RhAl [Pm-3m, no. 221], In dissolved, Δμ<sub>i</sub> ≤ 0 and vacancy E<sub>f</sub> ≥ 0 as the only bounds on the rich limits, no limits from other compounds by PBEsol on r2SCAN geometries (remark: the same calculation in r2SCAN missed its lab check) → Q (V_Al mechanism, equilibrium, Rh-rich, from the most stable site) 2.07 eV, equilibrium E<sub>a</sub> for Al-vacancy-assisted diffusion from the ground-state site, Al-rich 4.00 eV
Ni<sub>2</sub>Al<sub>3</sub> [P-3m1, no. 164], Ta dissolved, Δμ<sub>i</sub> ≤ 0 and vacancy E<sub>f</sub> ≥ 0 as the only bounds on the rich limits, no limits from other compounds by optB86b-vdW on r2SCAN geometries (remark: the same calculation in r2SCAN missed its lab check) → Q (V_Al mechanism, equilibrium, Ni-rich, from the most stable site) 2.52 eV, equilibrium E<sub>a</sub> for Al-vacancy-assisted diffusion from the ground-state site, Al-rich 3.55 eV
PtAl<sub>2</sub> [Fm-3m, no. 225], Cd dissolved, Δμ<sub>i</sub> ≤ 0 and vacancy E<sub>f</sub> ≥ 0 as the only bounds on the rich limits, no limits from other compounds by r²SCAN (remark: this method missed its lab check) → Q (V_Al mechanism, equilibrium, Pt-rich, from the most stable site) 1.85 eV, equilibrium E<sub>a</sub> for Al-vacancy-assisted diffusion from the ground-state site, Al-rich 4.16 eV